When CoSi (P213) is measured, the formation enthalpy is -100 kJ/mol, or -0.52 eV/atom (298 K). Within PBE, CsCl-type CoSi is found to have a formation energy per atom of -0.4 eV per atom. Zr2TaNbN4 (Pmm2) was studied in SevenNet-0 (machine-learned potential), where its formation energy per atom equals -1.4 eV per atom. SnCdZn2O4 (Pm) was studied in PBEsol, where its formation energy per atom equals -1.2 eV per atom. AgPd6AuSn4 (P-3m1) was studied in r²SCAN, where its formation energy per atom equals -0.4 eV per atom. ScAl5N6 (R32) was studied in revPBE, where its formation energy per atom equals -1.2 eV per atom. PdIrSi (Amm2) was studied in revPBE (remark: doubtful: it includes the strain energy of another functional's geometry), where its formation energy per atom equals -0.4 eV per atom. Within LAK, TiVO4 (I-4m2) (remark: doubtful: it includes the strain energy of another functional's geometry) is found to have a formation energy per atom of -3.0 eV per atom. PbCu2 (I4/mmm) was studied in r2SCAN+D3(BJ) (remark: doubtful: it includes the strain energy of another functional's geometry), where its formation energy per atom equals 0.3 eV per atom. Within r²SCAN, SnPTe3 (P21/c) (remark: doubtful: it includes the strain energy of another functional's geometry) is found to have a formation energy per atom of 0.0 eV per atom. Sc2PdO3S (P-6m2) was studied in PBEsol, where its formation energy per atom equals -2.1 eV per atom. CdSn3O4 (Pmm2) was studied in PBEsol (remark: doubtful: it includes the strain energy of another functional's geometry), where its formation energy per atom equals -1.2 eV per atom. Fe6SnGeC2 (P4/mmm) was studied in PBE (remark: doubtful: it includes the strain energy of another functional's geometry), where its formation energy per atom equals 0.1 eV per atom.